First-principles data

* restructured a-Si₃N₄ with NH₂ and NH, one impact of a neutral 5 eV Cl atom, incident along the normal, on a line that passes 1.12 Å from N 4.2 Å below the top and 0.41 Å from Si 5.2 Å below the top, slab at 0 K, depths below the host's highest atom, negative above it: r2SCAN molecular dynamics (remark: one trajectory, not a mean; a learned potential made the glass) E_kin,proj(t = 1.3 fs) 5.55 eV, E_kin,proj(t = 13.3 fs) 5.64 eV, E_kin,proj(t = 25.3 fs) 5.58 eV, E_kin,proj(t = 37.3 fs) 5.45 eV, E_kin,proj(t = 49.3 fs) 5.47 eV, E_kin,proj(t = 61.3 fs) 4.78 eV
* PbSe (#225), cleavage fracture on (100) planes, cut between atomic planes 3.09 Å apart, with Pb and Se outermost on both sides: DFT (r2SCAN) (remark: on a k-mesh that may miss the band edges) computed bandgap at a rigid opening displacement of 1.4 Å 1.01 eV, computed bandgap at a rigid opening displacement of 1.9 Å 1.01 eV, computed bandgap at a rigid opening displacement of 2.6 Å 1.00 eV, computed bandgap at a rigid opening displacement of 3.6 Å 1.00 eV
* gaseous AlMe(tBu), name: (tert-butyl)(methyl)aluminium: G0W0@ωB97X-D3(BJ)//ωB97X-D3(BJ) (remark: not checked against measurements) binding energy of occupied level 13, counted from the highest, with levels of like energy grouped 22.0 eV, binding energy of occupied level 14, counted from the highest, with levels of like energy grouped 22.2 eV, binding energy of occupied level 15, counted from the highest, with levels of like energy grouped 25.0 eV
* F_i defect in amorphous In-Zn oxide, cation ratio In:Zn = 1:1, at a site where it rests at charge -1 as a fluoride ion, with F bonded to Zn at 2.06 Å, In at 2.12 Å, Fermi level at the conduction band minimum, against ½F2: HISS (remark: a learned potential made the glass; not checked against measurements; one site in one model; includes a lasting rearrangement of the glass) ΔEf (charge -1) -3.99 eV
* NbCl₅* → NbCl₄* + Cl* on Nb-precovered, Si-terminated NbSi₂(10-12) (16.9 Nb/nm²), 1.53 nm² cell: r2SCAN+rVV10//rev-vdW-DF2 (remark: the same calculation in rev-vdW-DF2 missed its lab check on clean surfaces' barriers; the surface itself rearranges; the layer rearranges into a lower form than its reference; an adsorbed state may be short-lived; it may split as it lands; counts from the reactant's rearranged layer; the top may be too high, as its layer is in a higher form than the reactant's; the layer is metastable; only an estimate, as no saddle converged; the top lies below the separated reactants or products) activation energy (Ea) relative to the adsorbed reactant state -0.12 eV
* Si-Si bond oxidation by H₂O₂ in water (silicon cluster model SiH(SiH₃)₂-SiH₃), no further explicit waters, etchant at 1 mol/L, one-step oxidation: LC-ωPBE-D3(BJ)/SMD//B3LYP-D4 (remark: this method missed its lab check) Gibbs free energy barrier at 25 °C (largest rise from the reactants or any preceding minimum) 176.1 kJ mol⁻¹, log10 of the reaction rate per bond in 1/s from the Eyring equation at 25 °C with 1 M etchant -18.1
* reaction Ru(tmm)(CO)3* + O* → Ru(CH2C(CH)CH2)(CO)3* + OH* on Ru(10-15) precovered with 8.9 O per nm², 1.69 nm² cell, tmm: trimethylenemethane: harmonic transition-state theory on optB88-vdW//rev-vdW-DF2 (remark: the same calculation in rev-vdW-DF2 missed its lab check on clean surfaces' barriers; the layer rearranges into a higher form than its reference, and a lower one may exist; an adsorbed state may be short-lived; the layer rearranges into a lower form than its reference; the layer has a lower arrangement that the search missed; the barrier may be far too high, as the path may not begin at the reactant's lowest pose; the search may have missed a lower arrangement of the layer; may be too fast, as any rise to the separated fragments isn't counted) common logarithm of the rate constant of the forward reaction in s⁻¹ per site, at 200 °C and unit coverages -3.1, common logarithm of the rate constant of the forward reaction in s⁻¹ per site, at 300 °C and unit coverages -0.2, common logarithm of the rate constant of the forward reaction in s⁻¹ per site, at 400 °C and unit coverages 1.9
* reaction Mo(CH2CHCH2)Cp(CO)2* → Mo(cyclo[CCHCHCHCH])(CH2CHCH2)(CO)2* + H* on Mo(321) precovered with 10.8 NH per nm², 1.67 nm² cell: optB88-vdW//rev-vdW-DF2 (remark: the same calculation in rev-vdW-DF2 missed its lab check on clean surfaces' barriers; an adsorbed state may be short-lived; it may split as it lands; the barrier may be far too high, as the top wasn't joined to the reactant; no saddle, as the path falls straight to the products) maximum energy along the proposed reaction path, relative to the adsorbed reactant 0.74 eV
* a-InGaZnO₄ (6.9 OH/nm²), band of the umbrella of CH3 bonded to Ga (one mode per cell) at the reacting site after the step O-GaMe2* + H2O → O-GaMe(OH)* + CH4 (earlier: GaMe3 binds at O-H and loses Me as CH4), 1.2 nm² cell: DFT (PBEsol) (remark: not checked against measurements; one small patch, and a learned potential made the glass; the product may have lower forms) absolute IR intensity A per cell (E-field perpendicular to the surface) 3.7 km/mol
* GaAs (#216), Ga-site Al in the core of the 30° Ga-core Shockley partial, Burgers vector 1/6⟨112⟩, line along ⟨110⟩, glide plane (111), core structure: glide set, with its core atoms paired along the line, one defect per 16.0 Å of line: HSE06 on r2SCAN geometries (remark: the same calculation in r2SCAN missed its lab check in Si) Eb to the dislocation (q = 0, Eb > 0 attractive) 0.04 eV
* hydroxyl-terminated monoclinic HfO₂(-111) with 2.3 terminal and 2.3 bridged OH per nm², band of the Hf-O stretch of O bonded to Hf and Si (mixed with the antisymmetric Hf-O stretch of O bonded to three Hf and Si; one mode per cell) at the reacting site after the step O-H* + SiCl4 → O-SiCl3* + HCl, 1.3 nm² cell: r2SCAN+rVV10 (remark: not checked against measurements; the product may have lower forms) absolute IR intensity A per cell (E-field perpendicular to the surface) 26 km/mol
* ordered ZnSe₀.₂₅S₀.₇₅ (#215), O interstitial defect (Oᵢ), an ordered alloy: hybrid DFT (HSE06) nearest-neighbour distance dNN of O (neighbour: S), charge +2 1.58 Å, nearest-neighbour distance dNN of O (neighbour: S), charge +1 1.56 Å, nearest-neighbour distance dNN of O (neighbour: S), charge 0 1.66 Å, nearest-neighbour distance dNN of O (neighbour: Zn), charge -2 1.98 Å
* the gas-phase protolysis BBr3 + (CH3)3CNH2 → BBr2NHC(CH3)3 + HBr: transition-state theory with Eckart tunneling on ωB97M-V//ωB97X-D3(BJ) (remark: this method missed its lab check on rates; overstated, as the saddle lies below the reactants) log₁₀ of the second-order rate constant (cm³ molecule⁻¹ s⁻¹) in the infinite-pressure limit at 100 °C -13.1, log₁₀ of the second-order rate constant (cm³ molecule⁻¹ s⁻¹) in the infinite-pressure limit at 200 °C -13.6, log₁₀ of the second-order rate constant (cm³ molecule⁻¹ s⁻¹) in the infinite-pressure limit at 300 °C -13.9, log₁₀ of the second-order rate constant (cm³ molecule⁻¹ s⁻¹) in the infinite-pressure limit at 400 °C -14.1
* single Pb atom inserted into an amorphous SiN:H network with 20 at.% H, charge +1, mean over cells' lowest sites: DFT (r2SCAN) (remark: the glass is a bond-switching model; the guest binds to a flaw of the glass in some cells) QB(Pb) 0.82 e, N↑ − N↓ 1 μ_B
* clean wz-ZnO(10-10) surface, C atom (in C3H7O; bonded to H, O and 2 C) of the adsorbed product of the step Ti(OiPr)4 → Ti(OiPr)3* + OiPr*, coverage 0.75 per nm²: HSE06 ΔSCF on r2SCAN+rVV10 geometries (remark: not checked against measurements; the product may have lower forms) core-level C 1s binding-energy shift (relative to C bonded to H, O and 2 C in gaseous Ti(OiPr)4) -0.91 eV
* isolated slab with 8 metal-atom layers built from bulk ferroelectric Pca21 Hf₀.₅Zr₀.₅O₂ in the (101) orientation, polar axis c, Hf and Zr in alternate planes, at -3% biaxial strain, bare: r2SCAN+rVV10 (remark: not checked against measurements; it may have no barrier to the lower form; only metastable) effective coordination number CN_eff for cation plane 7, starting from the surface with positive polarization charge 6.2, effective coordination number CN_eff for cation plane 8, starting from the surface with positive polarization charge 4.9
* a-InGaZnO (In:Ga:Zn = 2:3:1), Ga atom (with a share of the trapped electrons; neighbours O at 1.88, 1.90 and 1.91 Å; nearest metal Ga at 2.38 Å; 2.33 Å from the defect) at interstitial H (charge -1; as a hydroxyl; nearest metals Ga at 2.1 Å, Ga at 2.3 Å, In at 2.4 Å, Zn at 2.7 Å and Zn at 3.2 Å): LAK on r2SCAN geometries (remark: such values missed their lab check; a learned potential made the glass; the structure isn't a minimum in HSE06; metals trap two of the electrons, and in HSE06 such forms are almost never as stable as charge +1) ⁷¹Ga NMR quadrupolar coupling parameter C_Q -25.1 MHz, quadrupolar asymmetry parameter ηQ 0.72
* ordered PbZr₀.₅Ti₀.₅O₃ (#160), substitutional Ir impurity at the Ti site (Ir_Ti): DD-RSH-CAM (remark: spin-orbit coupling matters here, and is left out; less sure for a partly filled d or f shell; a charge may not be stable) triple donor level (3+/2+) above Ev 0.21 eV, triple donor level (3+/2+) below Ec 4.20 eV
* otherwise H-passivated Si(001)-(2×1) surface, band of the antisymmetric C-H stretch of CH3 bonded to Si (2 modes per cell) at the reacting site after the step SiH3CH3(g) → SiH3* + CH3* (at the two atoms of one dimer (bare Si and bare Ge)), 2.4 nm² cell: r2SCAN+rVV10 (remark: the product may have lower forms) d_avg of the bonds involved in the stretching mode 1.093 Å, Cartesian IFC between the bonded atoms in the bond direction 30.3 eV/Å²
* bare (111)-oriented copper surface, C atom (bonded to 3 H and N; one of 6 alike) of intact adsorbed As(NMe2)3, coverage 1.14 per nm²: r2SCAN ΔSCF on r2SCAN+rVV10 geometries (remark: not checked against measurements) initial-state part of the C 1s shift (relative to C bonded to 3 H and N in gaseous As(NMe2)3, after adding the adsorbate-free surface's work function) 1.67 eV
* amorphous In₂O₃, In atom (bonded to 6 O; 3.92 Å from the defect) at interstitial H (charge -1; as a hydroxyl; nearest metals In at 2.6 Å, In at 2.7 Å, In at 2.7 Å, In at 2.7 Å and In at 2.9 Å): DFT (r2SCAN) (remark: not checked against measurements; a learned potential made the glass; it may ionize in a larger cell; metals trap two of the electrons, and in HSE06 such forms are almost never as stable as charge +1; without the cell's charged background, about 0.2 eV higher per unit of positive charge; with the core hole its sign may differ) initial-state contribution to the In 1s binding energy shift from the average over In atoms in the defect-free film -0.33 eV, initial-state ΔBE(In 1s) vs. the same atom without the defect -0.11 eV
* α-cristobalite SiO2(101) with 4.9 single silanols per nm², reaction O-WF5* + MeNH2 → O-WF4(NHMe)* + HF (co-reactant's ligand exchange; following O-H* + WF6 → O-WF5* + HF; the grafted W is bonded to one O of the surface), 1.63 nm² cell: RPBE//r2SCAN+rVV10 (remark: r2SCAN+rVV10 missed its lab check on barriers; a higher saddle may lie on the way) barrier height ΔE‡ referenced to the adsorbed reactant state 0.54 eV, saddle-point energy relative to the reactant asymptote 0.50 eV, ΔE‡_rev (from an intermediate) 0.53 eV, overall energy barrier including desorption (largest rise from any state to a subsequent one) 0.54 eV
* phosphorus adatom on palladium (100): DFT (PBEsol) shortest interatomic distance to Pd at the equilibrium adsorption site (lowest in energy) 2.19 Å, adsorption height at the most stable site, measured from the clean surface's topmost atom 0.67 Å, Bader charge at the most stable site 0.39 e, size of the adatom's Hirshfeld spin moment at its lowest-energy binding site 0.00 μ_B
* HiPr-amd adsorbed on Al/Cu-terminated θ-CuAl2(101), HiPr-amd: N,N'-diisopropylacetamidine: r2SCAN+rVV10//rev-vdW-DF2 (remark: the same calculation in rev-vdW-DF2 missed its lab check) adsorption energy E_ads (negative = bound) -1.71 eV, formation energy taking CH₄(g), NH₃(g) and H₂(g) as reference states 5.89 eV
* stibnite Sb2S3 (Pnma), vanadium (V, which isn't a vacancy) on Sb's site, on the 4c site with 5 S neighbours at a mean 2.70 Å: hybrid DFT (HSE06) (remark: this method missed its lab check on levels) free-to-bound emission linewidth at 300 K (hole capture in charge state -1) 0.36 eV
* ScAl7N8 (Cm), Gd on Sc's site, an ordered alloy: DD-RSH-CAM nearest-neighbour distance dNN of Gd (neighbour: N), charge +1 2.16 Å, off-center displacement of Gd (charge state +1) 0.14 Å, nearest-neighbour distance dNN of Gd (neighbour: N), charge 0 2.17 Å, off-center displacement of Gd (charge state 0) 0.02 Å
* amorphous gallium-zinc oxide (2:1 Ga:Zn), O atom (neighbours Zn at 1.86 Å (which has 3 O), Ga at 1.90 Å (4 O), Ga at 1.90 Å (4 O); 3.92 Å from the defect) at an O vacancy (charge +2; the missing O was bonded to 2 Ga and 1 Zn; nearest metals Ga at 2.0 Å, Ga at 2.3 Å, Zn at 2.5 Å, Ga at 3.1 Å and Ga at 3.4 Å), 1 eV broadening, energy scale calibrated to ZnO's measured peak: LAK with a full core hole on r2SCAN geometries (remark: not checked against measurements; a learned potential made the glass; includes a lasting rearrangement of the glass) O K-edge peak absorption cross section (single peak) 1.25 Mb
* amorphous indium-gallium oxide (1:5 In:Ga), O atom (neighbours Ga at 1.84 Å (which has 4 O), Ga at 1.89 Å (4 O), Ga at 1.95 Å (5 O); 2.71 Å from the defect) at an O vacancy (charge 0; the missing O was bonded to 3 Ga; nearest metals Ga at 1.5 Å, Ga at 1.8 Å, Ga at 2.4 Å, Ga at 2.9 Å and In at 3.6 Å): HSE06 ΔSCF on r2SCAN geometries (remark: not checked against measurements; a learned potential made the glass) XPS chemical shift ΔEb of the O 1s level relative to its mean in the defect-free film 1.04 eV
* a-In-Sn-Zn-O (In:Sn:Zn = 3:1:2) containing an H_i defect, mean over sites: HISS (remark: a learned potential made the glass; not checked against measurements; in r2SCAN it would probably ionise first at some sites; a larger cell would probably lower r2SCAN's barrier at some sites) Ea,min of a single metal-to-metal H hop, q = -1 0.92 eV
* gas-phase abstraction Nb((CH3)3CN)(N(CH3)2)3 + CH3 → Nb((CH3)3CN)(CH3NCH2)(N(CH3)2)2 + CH4: transition-state theory with Eckart tunneling on PW6B95-D3(BJ)//ωB97X-D3(BJ) (remark: not checked against measurements) log₁₀ of the second-order rate constant (cm³ molecule⁻¹ s⁻¹) in the infinite-pressure limit at 100 °C -15.4, log₁₀ of the second-order rate constant (cm³ molecule⁻¹ s⁻¹) in the infinite-pressure limit at 200 °C -14.9, log₁₀ of the second-order rate constant (cm³ molecule⁻¹ s⁻¹) in the infinite-pressure limit at 300 °C -14.6, log₁₀ of the second-order rate constant (cm³ molecule⁻¹ s⁻¹) in the infinite-pressure limit at 400 °C -14.3
* Co₂Si (#62), oxygen atoms inserted at random interstitial positions, 6.2 per 100 lattice sites, begun with parallel moments, atoms at rest, averaged over directions: PBEsol + Kubo-Greenwood (remark: not checked against measurements; may be somewhat high, as the method gives the perfect crystal a resistivity too; unreliable and perhaps mostly an artifact, as the method gives even the perfect crystal a sizable resistivity; the host has few or slow carriers, so it may be off severalfold; any ferromagnetism of this host is weak, and may not be real) residual resistivity ρ_↑ of the spin channel parallel to the initial magnetic moments 260 μΩ·cm, residual electrical resistivity of the down-spin subband alone (initial moments taken as spin up) 430 μΩ·cm
* selenium vacancy with an added fluorine atom near the interface of amorphous Al₂O₃ on monolayer WSe₂, 1.6 Å into the monolayer WSe2 from interface 1: HISS (remark: one site in one model; includes a wider rearrangement of the stack; not checked against measurements) energy released on binding a free F atom, with the defect in charge state 0 both before and after 4.18 eV, energy released on binding a free F atom, with the defect in charge state -1 both before and after 5.42 eV, energy released on binding a free F atom, with the defect in charge state -2 both before and after 6.02 eV, passivation energy relative to a free F atom (positive for binding), EF at the valence-band edge of monolayer WSe₂ 4.89 eV, ΔEb (positive if bound) vs. a free F atom, EF = (E_VBM + E_CBM)/2 of monolayer WSe₂ 5.17 eV